{"formula": "CaTiB4C4", "sg": "P4/m", "xc": "MS2", "electronic DOS in a window of about ±0.2 eV centered on the Fermi energy [states/eV per atom]": 0.135}
{"formula": "PdNi3GeSi3", "sg": "Pm", "xc": "PBEsol", "electronic DOS in a window of about ±0.2 eV centered on the Fermi energy [states/eV per atom]": 0.306}
{"formula": "SiSn", "sg": "Pmma", "case": "+1.5% biaxial strain in the (001) plane, other dimensions held", "xc": "PBE", "remark": "doubtful", "electronic DOS in a window of about ±0.2 eV centered on the Fermi energy [states/eV per atom]": 0.065}
{"formula": "Nb3CoPd2Ge3", "sg": "Amm2", "xc": "optB88-vdW", "electronic DOS in a window of about ±0.2 eV centered on the Fermi energy [states/eV per atom]": 0.811}
{"formula": "ZrTiSi2", "sg": "Pmn21", "case": "(010) plane strained biaxially by +2%", "xc": "r²SCAN", "electronic DOS in a window of about ±0.2 eV centered on the Fermi energy [states/eV per atom]": 0.281}
{"formula": "HfNb2CN2", "sg": "P3m1", "case": "+2% biaxial (11-20) strain at constant perpendicular cell length", "xc": "PBEsol", "electronic DOS in a window of about ±0.2 eV centered on the Fermi energy [states/eV per atom]": 0.436, "energy difference ΔE with respect to the unstrained lattice [meV per atom]": 18.52, "mean in-plane stress (negative in compression) [GPa]": 13.03}
{"formula": "Ga3AlN2As2", "sg": "Cmm2", "xc": "r²SCAN", "electronic DOS in a window of about ±0.2 eV centered on the Fermi energy [states/eV per atom]": 0.096}
{"formula": "MgTiCo6C2", "sg": "P4/mmm", "case": "uniaxial strain ε = +2% along [100]", "xc": "vdW-DF2", "remark": "doubtful: the average over energy may be far from the value at the Fermi level itself, and can even change the other way", "electronic DOS in a window of about ±0.2 eV centered on the Fermi energy [states/eV per atom]": 0.437}
{"formula": "Hf3Zr2N5", "sg": "Immm", "case": "(100) plane strained biaxially by +2%", "xc": "PBE", "electronic DOS in a window of about ±0.2 eV centered on the Fermi energy [states/eV per atom]": 0.319, "energy difference ΔE with respect to the unstrained lattice [meV per atom]": 14.01, "mean in-plane stress (negative in compression) [GPa]": 9.482}
{"formula": "cubic CaRuO3", "sg": "Pm-3m", "case": "on the lattice of SrRuO3", "xc": "LDA", "electronic DOS in a window of about ±0.2 eV centered on the Fermi energy [states/eV per atom]": 0.723, "spin polarisation in the vicinity of the Fermi level [%]": 14.48, "maximum site-projected spin moment [μB]": 0.810}
{"formula": "NbO2", "sg": "P63/mmc", "xc": "PBE+D3(BJ)", "electronic DOS in a window of about ±0.2 eV centered on the Fermi energy [states/eV per atom]": 0.775}
{"formula": "TaWN2", "sg": "Pmm2", "xc": "PBE", "electronic DOS in a window of about ±0.2 eV centered on the Fermi energy [states/eV per atom]": 0.403, "average band velocity magnitude at EF [10⁵ m/s]": 5.035}
{"formula": "A15 Mo3Si", "sg": "Pm-3n", "xc": "PBEsol", "electronic DOS in a window of about ±0.2 eV centered on the Fermi energy [states/eV per atom]": 0.494}
{"formula": "Nb2Mo2Se5S", "sg": "Pm", "xc": "PBE", "electronic DOS in a window of about ±0.2 eV centered on the Fermi energy [states/eV per atom]": 0.429}
{"formula": "Mn3RhN", "sg": "Pm-3m", "xc": "PBE", "remark": "doubtful", "electronic DOS in a window of about ±0.2 eV centered on the Fermi energy [states/eV per atom]": 1.281}
{"formula": "RuBiFe2O6", "sg": "R3", "case": "pressurized to 3 GPa", "xc": "AM05", "electronic DOS in a window of about ±0.2 eV centered on the Fermi energy [states/eV per atom]": 0.532, "spin polarisation in the vicinity of the Fermi level [%]": -85.59, "maximum site-projected spin moment [μB]": 3.408}